DFT results

| formula | symmetry | system | theory | remark | result |
|---|---|---|---|---|---|
| Co₂Ag₂Ir₃ intermetallic | Cm, no. 8 | biaxially strained by -1.6% in the (001) plane | HSE06 | doubtful: the cell isn't fully relaxed | volume 14.6 Å³/atom |
| NaB₆C | Amm2, no. 38 | biaxially strained by +1% in the (001) plane | GGA-PBEsol | - | volume 8.1 Å³/atom |
| manganese hexafluorozirconate | R3̄, no. 148 | - | GGA-PBEsol | - | wavenumber of the lowest-lying optical phonon at the Brillouin zone centre (negative if imaginary) 18.78 1/cm |
| Pb₃Si₄C₂Ge₅ | R3m, no. 160 | in the unit cell of Sn₃Si₄C₂Ge₅ | GGA-PBEsol | - | electronic DOS in a window of about ±0.4 eV centered on the Fermi energy 0.214 states/eV per atom |
| Rh₂Mn₂Ba₂As₃P | C2, no. 5 | P = 4.5 GPa | PBEsol+DMFT | - | maximum long-time d-shell magnetic moment in the paramagnetic phase 1.092 μB; maximum instantaneous local moment of a d shell 2.295 μB; ratio of the quasiparticle effective mass to the band mass 1.914 |
| SnSc₆GeS₄ | C2/m, no. 12 | uniaxial strain ∥ [010]: +2% | r²SCAN | - | electronic DOS in a window of about ±0.4 eV centered on the Fermi energy 0.504 states/eV per atom; E_strain 2.499 meV/atom; uniaxial stress σ (positive in tension) 1.833 GPa |
| Mo₃NbSe₆Te₂ | P3m1, no. 156 | biaxially strained by +0.8% in the (0001) plane | rev-vdW-DF2 | doubtful: the average over energy may be far from the value at the Fermi level itself, and can even change the other way | electronic DOS in a window of about ±0.4 eV centered on the Fermi energy 0.266 states/eV per atom |
| CaSbTe₃ | R3̄, no. 148 | - | PBE0-1/3 | - | calculated bandgap energy 2.58 eV |